Computed values

Q: What does DFT (r2SCAN) give for KLaP2S6 (P21/c)?
A: The C44 is 20.8 GPa, the C55 is 11.2 GPa, the C66 is 11.2 GPa, the C15 is -1.1 GPa, the C25 is -3.9 GPa and the C35 is -4.9 GPa.

Q: What does r2SCAN+U give for sodium magnesium molybdenum fluoride (NaMgMoF6) (P-31c, No. 163)?
A: The density of states effective mass for electrons is 1.5 m_e, the effective conduction band density of states (300 K) is 4.7e+19 cm⁻³, the spacing of the two lowest conduction bands in the spin channel of the CBM is 0.02 eV, the energy distance to the bottom of the conduction band of opposite spin is 0.00 eV, the density-of-states mass md* for holes is 36 m_e and the valence-band effective DOS at 300 K is 5.4e+21 cm⁻³.

Task: estimate the DFT (r2SCAN) result for intermetallic Ir2HfAl (P4/mmm, No. 123).
Answer: mean imaginary part of the interband dielectric function from 800 to 2500 nm 9.0

Task: estimate the DFT (r2SCAN) result for niobium copper silicide (Nb4CuSi) (P4/mcc, No. 124).
Answer: volume-normalised absorption cross-section of a small spherical particle in water over 400–700 nm 12 μm²/μm³ and volume-normalised absorption cross-section of a small spherical particle in water over 700–1350 nm 4.1 μm²/μm³

Task: estimate the r2SCAN+U result for cadmium cobalt plutonium oxide (CdCoPuO6) (P-31c, No. 163).
Answer: enthalpy of formation -1.83 eV atom⁻¹

Task: estimate the DFT (r2SCAN) result for Pu2Pt2In (P4/mbm).
Answer: net magnetization 0.00 μB/atom

Q: What does DFT (r2SCAN) give for gallium hafnium nitride (GaHf6N3) (P21/m, No. 11)?
A: The DOS at EF is 0.44 per eV per atom.

Q: What does DFT (r2SCAN) give for La2Ir2Cu (C2/c)?
A: The enthalpy of formation is -0.60 eV atom⁻¹.

Task: estimate the DFT (r2SCAN) result for intermetallic Sc6IrIn5 (Immm, No. 71).
Answer: ωp 2.76 eV, RMS Fermi velocity 3.07 ×10⁵ m/s, product of resistivity and mean free path 22.2 ×10⁻¹⁶ Ω m², lowest free-carrier plasma energy 2.59 eV, maximum Drude plasma frequency 2.94 eV and product of bulk resistivity and mean free path (ρ0λ) along the optimal axis 20.3 ×10⁻¹⁶ Ω m²

Q: What does DFT (r2SCAN) give for LuScB2O6 (R-3, No. 148)?
A: The density of states effective mass for electrons is 4.3 m_e, the effective conduction band density of states (300 K) is 2.2e+20 cm⁻³, the ΔE to next CB is 0.28 eV, the effective hole mass is 1.8 m_e, the density-of-states mass md* for holes is 4.3 m_e and the valence-band effective DOS at 300 K is 2.2e+20 cm⁻³.

Task: estimate the DFT (r2SCAN) result for intermetallic Cr2Co3Ir3 (Pm, No. 6).
Answer: shortest Co–Co distance 2.55 Å, closest Co–Ir contact distance 2.56 Å and closest Cr–Ir contact distance 2.58 Å

Q: What does r2SCAN+rVV10 give for intermetallic Ca2PtAl (R3m, No. 160)?
A: The 3d-projected local density of states at the Fermi level per eV per calcium atom is 0.43, the 5d-projected local density of states at the Fermi level per eV per platinum atom is 0.20 and the 3p-projected local density of states at the Fermi level per eV per aluminum atom is 0.97.

Q: What does DFT (r2SCAN) give for Fe9ZnGe2 (I4/mmm)?
A: The 450 nm reflectance is 51 %, the 550 nm reflectance is 53 %, the 633 nm reflectance is 56 % and the 650 nm reflectance is 57 %.

Task: estimate the r2SCAN+U result for Li2CdMoF8 (C2/m).
Answer: computed band gap Eg 1.91 eV

Q: What does DFT (r2SCAN) give for Nb5GaSi2 (I4/mcm)?
A: The DOS at EF is 0.28 per eV per atom.

Q: What does hybrid DFT (HSE06) give for sodium cobalt rhodium oxide (Na4CoRh3O8) (R-3m, No. 166)?
A: The computed band gap Eg is 3.03 eV.